formula  case  method  remark  result
nitrided SiO₂ layer on the basal faces of 4H-SiC  Si atom (bonded to 3 O at 1.61 to 1.66 Å and 1 Si at 2.48 Å; 1.3 Å from the defect's centre; 4.0 Å into the amorphous SiO2 from the interface at the C face (000-1) of 4H-SiC) at an O vacancy (charge 0; 4.3 Å into the amorphous SiO2 from the interface at the C face (000-1) of 4H-SiC) in a stack  PBEsol ΔSCF on HSE06 geometries  atoms' shifts narrowly missed their lab check; one small model of the interface; the frozen core made Si's shifts 12% too large in test molecules; includes this model's interface dipole  core-level Si 2p binding-energy shift (relative to the mean line inside the 4H-SiC without the defect) 1.85 eV; initial-state part of the Si 2p shift (relative to the mean line inside the 4H-SiC without the defect) 0.84 eV; final-state (screening) part of the Si 2p shift (relative to the mean line inside the 4H-SiC without the defect) 1.01 eV
SiO₂ film on the Si(111) substrate in model 2  Si atom (bonded to 1 O at 1.55 Å and 3 Si at 2.36 to 2.41 Å; 1.5 Å from the defect's centre; 0.7 Å into the Si from the interface) at an O dangling bond (backed by one Si) (charge -1; 0.8 Å into the amorphous SiO2 from the interface) in a stack  r2SCAN ΔSCF on HSE06 geometries  atoms' shifts narrowly missed their lab check; one small model of the interface; the frozen core made Si's shifts 12% too large in test molecules  core-level Si 2p binding-energy shift (relative to the same atom without the defect) -1.46 eV
Si₀.₇₅Ge₀.₂₅(110) strained to Si, with nitrided SiO₂ on top  Si atom (bonded to 3 O at 1.60 to 1.61 Å and 1 N at 1.73 Å; bonded to the added O; 0.8 Å into the amorphous SiO2 from the interface) at an N dangling bond (backed by two Si) with O in place of the N (charge 0; 0.1 Å into the amorphous SiO2 from the interface) in a stack  r2SCAN ΔSCF on HSE06 geometries  atoms' shifts narrowly missed their lab check; one small model of the interface; the frozen core made Si's shifts 12% too large in test molecules  core-level Si 2p binding-energy shift (relative to the same atom without the defect) 0.37 eV
SiO₂ with an underlying Si₃N₄ layer  Si atom (bonded to 3 O at 1.63 to 1.65 Å and 1 Si at 2.43 Å; 1.4 Å from the defect's centre; 4.5 Å into the amorphous SiO2 from the interface) at an O vacancy (charge 0; 5.2 Å into the amorphous SiO2 from the interface) in a stack  PBEsol ΔSCF on HSE06 geometries  atoms' shifts narrowly missed their lab check; one small model of the interface; the frozen core made Si's shifts 12% too large in test molecules; includes this model's interface dipole  core-level Si 2p binding-energy shift (relative to the mean line inside the amorphous Si3N4 without the defect) 0.88 eV; initial-state part of the Si 2p shift (relative to the mean line inside the amorphous Si3N4 without the defect) 0.35 eV; final-state (screening) part of the Si 2p shift (relative to the mean line inside the amorphous Si3N4 without the defect) 0.53 eV